At the DFT-LDA level, Pb2ZrTiO6 (space group R3m) (remark: doubtful: it includes the strain energy of another functional's geometry) shows an energy relative to the I4mm structure of -0.94 meV/atom.